First-principles data

When the reaction Zr* + 4 F* + Zn(C2H5)2(g) → Zr vacancy + ZrF3(C2H5)(g) + ZnF(C2H5)(g) at a top Zr atom (originally bonded to 6 F) on amorphous ZrF4 (1.39 nm² cell) is calculated with r2SCAN+rVV10 (remark: this method missed its lab check on which materials etch; one site of one small amorphous model), the energy of the overall reaction per atom removed is 4.09 eV.